## GaAl$_5$As$_4$Sb$_2$ (space group P2), substitutional Sn impurity at the Al site (site 1 of 3), 1 out of 10
PBEsol+D3(BJ) results
remark: doubtful: it includes the strain energy of another functional's geometry
substitutional energy: 1.13 eV

## Cu$_2$MnSiS$_4$ (space group I$\bar{4}$2m)
SevenNet-0 (machine-learned potential) results
elastic stiffness coefficient c$_{44}$: 28.81 GPa
Poisson's ratio ν$_H$ in the Hill approximation: 0.373
polycrystalline P-wave velocity: 5.229 km/s
S-wave velocity of the polycrystalline material: 2.354 km/s
Debye temperature from elastic constants: 298.8 K